DFT results

With HSE06, we obtain for the point defect Cu_Cr in WMo2Cr (F-43m, no. 216) (1 out of 8) a calculated occupied-unoccupied gap of 0.000 eV.
Calculations on the point defect As_P in SrFe2P4 (I4/mmm, no. 139) (1 out of 16) with SG4 yield a mean density of states in a window of roughly ±0.4 eV centred on EF of 0.572 states/eV per atom.
With r2SCAN, we obtain for the neutral point defect V_Se (site 2 of 2) in Y4SiSe3 (I4/mmm, no. 139) (32-atom supercell, referenced to the pure elements) a formation energy E_f of 4.67 eV.
With PBEsol, we obtain for the neutral point defect Nb_Al (site 2 of 2) in Nb12Al3Sn (Pmmm, no. 47) (32-atom supercell, referenced to the pure elements) a formation energy E_f of 0.19 eV.
With r2SCAN, we obtain for Lu substituting for Sn in Ti3Sn (Pm-3m) (1 in 8) a cell parameter a of 4.166 Å, a mean distance between the dopant and its 12 nearest neighbours of 2.968 Å and a volumetric strain based on volume per atom of 0.825 %.
Calculations on a (10-10) film of Ca2Pd4InSn (about 8 Å thick, with Mg for the outermost Ca) with HSE12s yield a mean density of states in a window of roughly ±0.2 eV centred on EF of 0.366 states/eV per atom.
With PBEsol, we obtain for the point defect Si_In in Fr2LiInCl6 (Fm-3m, no. 225) (1 out of 4) (remark: doubtful: the moment doesn't fit the electron count, so bands are partly filled on this k-mesh) a total magnetic moment per cell of 0.750 μB and a maximum site-projected spin moment of 0.246 μB.
Calculations on AuBiAs(001) surface (P213, no. 198) (13.1 Å thick layer) with PBEsol+D3(BJ) (remark: doubtful: it includes the strain energy of another functional's geometry) yield a γ_surf of 1.02 J m-2.
Calculations on MgZnSe2(100) surface (Pmn21, no. 31) (8.2 Å thick layer) with r2SCAN yield an ionization potential (IP) of 6.26 eV.
With MGGAC, we obtain for the point defect H_O (site 1 of 2) in magnesium orthosilicate (Mg2SiO4) (P-3m1, no. 164) (1 out of 24) a total magnetic moment per cell of 1.011 μB and a maximum site-projected spin moment of 0.305 μB.
With PBEsol, we obtain for the neutral point defect V_Al in Ba2Au3Zn4Al (P-4m2, no. 115) (supercell of 40 atoms) a mean density of states in a window of roughly ±0.4 eV centred on EF of 0.507 states/eV per atom.
With r2SCAN+SOC, we obtain for the neutral point defect C_i in titanium monotelluride (TiTe) (I41md, no. 109) (supercell of 36 atoms) a calculated occupied-unoccupied gap of 0.000 eV.
With HSE06, we obtain for the point defect Zr_Hf in Hf2Mn3Ga (R-3m, no. 166) (1 out of 8) a mean density of states in a window of roughly ±0.4 eV centred on EF of 0.537 states/eV per atom.
With MACE-MPA-0 (machine-learned potential), we obtain for PdAuIn2 (Fm-3m) a lowest zone-center optical phonon frequency (negative if imaginary) of 48.33 cm-1.
Calculations on Rb2TeSe2 (Cmc21, no. 36) with HSE06 yield a V/N of 36.5 Å³/atom.
Calculations on the point defect P_N (next to 1 S and 1 V) in VS2N3Cl2 (P-1, no. 2) (with 8.33% phosphorus) with HSE06+D3(BJ) yield a calculated largest energy gap near the Fermi level of 1.116 eV and a calculated occupied-unoccupied gap of 1.116 eV.